DFT results

When indium substituting for hafnium in hafnium dioxide (space group Pca21) (charge 0, spin 1/2, about C1 symmetry, nucleus: O with 3 Hf at 2.05 to 2.15 Å, 4.92 Å from the atom with the most spin) is calculated with PBEsol on HSE06 geometries (remark: a lower, rearranged state exists; the electron may be partly the host's own), the isotropic ¹⁷O hyperfine coupling a is -2.85 MHz, the axial ¹⁷O hyperfine coupling b (A∥ = a + 2b) is -7.76 MHz, the quadrupole coupling eQVzz/h of ¹⁷O is 0.79 MHz and the net spin on the atom (in its Voronoi cell) is 0.049 electrons. We ran DD-PBE0 on HSE06 geometries on yttrium substituting for germanium in α-quartz germanium oxide (space group P3121) (charge +1, spin 1, about C1 symmetry, nucleus: O with 1 Ge at 1.81 Å and 1 Y at 2.44 Å, 2.91 Å from the atom with the most spin) (remark: a lower, rearranged state exists; the ground state is unsure) and found that its isotropic ¹⁷O hyperfine coupling a is -26.8 MHz, its axial ¹⁷O hyperfine coupling b (A∥ = a + 2b) is -69.1 MHz, its quadrupole coupling eQVzz/h of ¹⁷O is -14.5 MHz and its net spin on the atom (in its Voronoi cell) is 0.945 electrons. We ran PBEsol on HSE06 geometries on fluorine substituting for oxygen paired with titanium substituting for zirconium in m-zirconium oxide (charge -1, spin 1, on the O site with 3 Zr at a mean 2.09 Å, about C1 symmetry, nucleus: O with 3 Zr at 2.12 to 2.20 Å and 1 Ti at 2.24 Å, 2.24 Å from the atom with the most spin) and found that its isotropic ¹⁷O hyperfine coupling a is 2.57 MHz, its axial ¹⁷O hyperfine coupling b (A∥ = a + 2b) is -1.06 MHz, its quadrupole coupling eQVzz/h of ¹⁷O is -0.75 MHz and its net spin on the atom (in its Voronoi cell) is 0.036 electrons. When C on O's site next to Cl on O's site in beta-Ga2O3 (space group C2/m) (charge 0, spin 1/2, on the O site with 3 Ga at a mean 1.91 Å and the O site with 4 Ga at a mean 2.01 Å, about Cs symmetry, nucleus: O with 3 Ga at 1.83 to 1.96 Å, 2.85 Å from the atom with the most spin, mean of 2 alike) is calculated with r²SCAN on HSE06 geometries (remark: this charge is never the stable one; in a test radical the isotropic part was over 25% off the all-electron value), the isotropic ¹⁷O hyperfine coupling a is -19.0 MHz and the axial ¹⁷O hyperfine coupling b (A∥ = a + 2b) is -4.66 MHz. When hafnium substituting for aluminum paired with the aluminum vacancy in alpha-aluminium oxide (charge -1, spin 1/2, about C1 symmetry, nucleus: O with 3 Al at 1.87 to 1.99 Å, with the most spin) is calculated with DD-PBE0 on HSE06 geometries, the isotropic ¹⁷O hyperfine coupling a is -60.1 MHz, the axial ¹⁷O hyperfine coupling b (A∥ = a + 2b) is -130 MHz, the quadrupole coupling eQVzz/h of ¹⁷O is -13.9 MHz and the net spin on the atom (in its Voronoi cell) is 0.844 electrons. We ran DD-PBE0 on HSE06 geometries on Al on Hf's site next to Sc on Hf's site in HfZrO4 (space group Pc) (polar orthorhombic phase, Hf and Zr in alternate (001) planes, charge -1, spin 1/2, about C1 symmetry, nucleus: O with 1 Al at 1.91 Å, 1 Zr at 2.33 Å and 1 Sc at 2.58 Å, with the most spin) (remark: this charge is never the stable one) and found that its isotropic ¹⁷O hyperfine coupling a is -43.6 MHz, its axial ¹⁷O hyperfine coupling b (A∥ = a + 2b) is -115 MHz, its quadrupole coupling eQVzz/h of ¹⁷O is -12.3 MHz and its net spin on the atom (in its Voronoi cell) is 0.751 electrons. We ran DD-PBE0 on HSE06 geometries on nitrogen substituting for oxygen paired with the lithium interstitial in quartz (silicon dioxide) (space group P3221) (charge -1, spin 1/2, about C1 symmetry, nucleus: O with 2 Si at 1.62 to 1.71 Å, 1.71 Å from the atom with the most spin) (remark: this charge is never the stable one) and found that its isotropic ¹⁷O hyperfine coupling a is -126 MHz, its axial ¹⁷O hyperfine coupling b (A∥ = a + 2b) is -24.1 MHz, its quadrupole coupling eQVzz/h of ¹⁷O is -3.99 MHz and its net spin on the atom (in its Voronoi cell) is 0.152 electrons. When nitrogen substituting for oxygen paired with the hydrogen interstitial in cubic yttrium(III) oxide (charge -1, spin 1/2, about C1 symmetry, nucleus: O with 4 Y at 2.22 to 2.29 Å, 2.25 Å from the atom with the most spin) is calculated with PBEsol on HSE06 geometries (remark: this charge is never the stable one), the isotropic ¹⁷O hyperfine coupling a is -12.1 MHz, the axial ¹⁷O hyperfine coupling b (A∥ = a + 2b) is -2.74 MHz, the quadrupole coupling eQVzz/h of ¹⁷O is -0.99 MHz and the net spin on the atom (in its Voronoi cell) is 0.054 electrons.